Task: estimate the r2SCAN result for ordered Ge0.5Si0.5 in #4.
Answer: gap slope with pressure -16.6 meV/GPa, computed gap slope with log volume 1.40 eV, computed least direct gap slope with log volume 1.41 eV and hydrostatic bulk modulus 84.4 GPa

Q: What does r2SCAN+rVV10 give for C12H8FeN4S2 in #15?
A: The gap slope with pressure is -72.8 meV/GPa, the computed gap slope with log volume is 0.92 eV, the computed least direct gap slope with log volume is 0.46 eV and the hydrostatic bulk modulus is 12.6 GPa.

Q: What does r2SCAN+U give for AgVF5 in #15?
A: The gap slope with pressure is 78.3 meV/GPa, the computed gap slope with log volume is -1.16 eV, the computed least direct gap slope with log volume is -1.31 eV, the log moment slope with log volume is -0.13 and the hydrostatic bulk modulus is 14.8 GPa.

Q: What does r2SCAN+rVV10 give for C4H6ClLiO6 in #2?
A: The gap slope with pressure is 46.2 meV/GPa, the computed gap slope with log volume is -0.71 eV, the computed least direct gap slope with log volume is -1.09 eV and the hydrostatic bulk modulus is 15.4 GPa.

Task: estimate the r2SCAN+rVV10 result for TaNSe in R-3m.
Answer: gap slope with pressure -17.8 meV/GPa, computed gap slope with log volume 0.81 eV, computed least direct gap slope with log volume 0.18 eV and hydrostatic bulk modulus 45.4 GPa

Q: What does r2SCAN give for Zr6In2S in #225?
A: The gap slope with pressure is -3.0 meV/GPa, the computed gap slope with log volume is 0.32 eV, the computed least direct gap slope with log volume is 0.20 eV and the hydrostatic bulk modulus is 105 GPa.

Q: What does r2SCAN give for CaBi6V4O20 in P-1?
A: The gap slope with pressure is -67.6 meV/GPa, the computed gap slope with log volume is 3.32 eV and the hydrostatic bulk modulus is 49.1 GPa.

Task: estimate the r2SCAN result for AgPS3 in #12.
Answer: gap slope with pressure 13.7 meV/GPa, computed gap slope with log volume -0.19 eV, computed least direct gap slope with log volume 0.39 eV and hydrostatic bulk modulus 13.8 GPa

Task: estimate the r2SCAN result for BaRuOF4 in #57.
Answer: gap slope with pressure 9.8 meV/GPa, computed gap slope with log volume -0.52 eV, computed least direct gap slope with log volume -0.43 eV, log moment slope with log volume 0.04 and hydrostatic bulk modulus 53.1 GPa

Task: estimate the r2SCAN+rVV10 result for C11H9NO4 in P21.
Answer: gap slope with pressure -59.9 meV/GPa, computed gap slope with log volume 0.82 eV, computed least direct gap slope with log volume 0.83 eV and hydrostatic bulk modulus 13.7 GPa

Q: What does r2SCAN+U give for Cs2AgCeBr6 in #225?
A: The gap slope with pressure is -4.7 meV/GPa, the computed gap slope with log volume is 0.11 eV, the computed least direct gap slope with log volume is 0.11 eV, the log moment slope with log volume is 0.00 and the hydrostatic bulk modulus is 23.2 GPa.

Q: What does r2SCAN+U give for AgBiCo2F8 in Cmmm?
A: The gap slope with pressure is -19.5 meV/GPa, the computed gap slope with log volume is 1.67 eV, the computed least direct gap slope with log volume is 1.69 eV, the log moment slope with log volume is 0.02 and the hydrostatic bulk modulus is 85.6 GPa.

Task: estimate the r2SCAN+rVV10 result for C26H19N3O6 in #5.
Answer: gap slope with pressure -163 meV/GPa, computed gap slope with log volume 1.99 eV, computed least direct gap slope with log volume 1.99 eV and hydrostatic bulk modulus 12.2 GPa

Q: What does r2SCAN+rVV10 give for zinc aluminum telluride in #227?
A: The gap slope with pressure is -13.6 meV/GPa, the computed gap slope with log volume is 0.78 eV, the computed least direct gap slope with log volume is 0.69 eV and the hydrostatic bulk modulus is 57.5 GPa.

Task: estimate the r2SCAN result for MgMoO4 in P2/c.
Answer: gap slope with pressure -12.7 meV/GPa, computed gap slope with log volume 1.60 eV, computed least direct gap slope with log volume -1.09 eV and hydrostatic bulk modulus 126 GPa

Task: estimate the r2SCAN result for Sr6MnN5 in #193.
Answer: gap slope with pressure 4.8 meV/GPa, computed gap slope with log volume -0.32 eV, computed least direct gap slope with log volume -0.38 eV, log moment slope with log volume 0.50 and hydrostatic bulk modulus 68.0 GPa

Q: What does r2SCAN give for K4Na2Pd(HIO6)2·8H2O in P-1?
A: The gap slope with pressure is 56.3 meV/GPa, the computed gap slope with log volume is -1.93 eV, the computed least direct gap slope with log volume is -1.95 eV and the hydrostatic bulk modulus is 34.3 GPa.

Q: What does r2SCAN+rVV10 give for Cs2LiEuBr6 in #225?
A: The gap slope with pressure is 21.9 meV/GPa, the computed gap slope with log volume is -0.47 eV, the computed least direct gap slope with log volume is -0.47 eV, the log moment slope with log volume is 0.08 and the hydrostatic bulk modulus is 21.5 GPa.

Q: What does r2SCAN+rVV10 give for C6H11O5N in P1?
A: The gap slope with pressure is -61.5 meV/GPa, the computed gap slope with log volume is 1.38 eV, the computed least direct gap slope with log volume is 1.44 eV and the hydrostatic bulk modulus is 22.5 GPa.

Q: What does r2SCAN give for YAgOSe in #129?
A: The gap slope with pressure is 33.6 meV/GPa, the computed gap slope with log volume is -2.75 eV, the computed least direct gap slope with log volume is -2.75 eV and the hydrostatic bulk modulus is 81.9 GPa.

Task: estimate the r2SCAN result for Sc2GaF9 in #164.
Answer: gap slope with pressure 62.2 meV/GPa, computed gap slope with log volume -6.65 eV, computed least direct gap slope with log volume -6.70 eV and hydrostatic bulk modulus 107 GPa

Q: What does r2SCAN give for CaTeF6 in #225?
A: The gap slope with pressure is 2.0 meV/GPa, the computed gap slope with log volume is -0.11 eV, the computed least direct gap slope with log volume is -0.11 eV and the hydrostatic bulk modulus is 56.7 GPa.

Q: What does r2SCAN+rVV10 give for SrCa5Se6 in #12?
A: The gap slope with pressure is -44.9 meV/GPa, the computed gap slope with log volume is 2.35 eV, the computed least direct gap slope with log volume is 1.24 eV and the hydrostatic bulk modulus is 52.4 GPa.

Q: What does r2SCAN give for SrCaYBiO6 in #2?
A: The gap slope with pressure is 40.9 meV/GPa, the computed gap slope with log volume is -5.38 eV, the computed least direct gap slope with log volume is -5.75 eV and the hydrostatic bulk modulus is 131 GPa.